Simulation summary

Within MACE-MPA-0+D3(BJ) (machine-learned potential), AsSeBr [P21/m] is found to have a V/N of 27 Å³ per atom.

Within PET-OMat-S (machine-learned potential), LaPtSn2Si [I4mm] is found to have a V/N of 23 Å³ per atom.

Fr2K3Cl5 [C2/m] was studied in DFT (PBEsol), where its V/N equals 36 Å³ per atom.

Na2HgSnSSe3 [Cm] was studied in r2SCAN meta-GGA, where its V/N equals 30 Å³ per atom.

Ga3In2S2 [R-3m] was studied in r2SCAN meta-GGA, where its V/N equals 21 Å³ per atom.

Within r2SCAN+SOC, VAlB [Cmcm] is found to have a V/N of 11 Å³ per atom.

V8Au [I4/mmm] (+2% biaxial strain in the (001) plane) was studied in HSE06 hybrid DFT, where its V/N equals 14 Å³ per atom.

KCu2BiCl6 [R-3] was studied in TM, where its V/N equals 28 Å³ per atom.

Within vdW-DF2, Mo2WRu3Ni6 [C2/m] ((001) plane strained biaxially by -3.6%) is found to have a V/N of 13 Å³ per atom.

ZnBiInS4 [Imma] was studied in r2SCAN meta-GGA, where its V/N equals 23 Å³ per atom.

Within SevenNet-0 (machine-learned potential), GaAlIn2Sb4 [Cm] is found to have a V/N of 33 Å³ per atom.

KLi2Bi [Pmmn] was studied in Hartree-Fock, where its V/N equals 32 Å³ per atom.

Ag2CdI4 [P-42m] was studied in WC, where its V/N equals 36 Å³ per atom.

WNi3 [Pm-3m] was studied in MACE-MPA-0 (machine-learned potential), where its V/N equals 12 Å³ per atom.

MgLaPdSi2 [F222] was studied in vdW-DF3-opt2, where its V/N equals 19 Å³ per atom.

Within r2SCAN meta-GGA, Pd2Al [C2/m] is found to have a V/N of 15 Å³ per atom.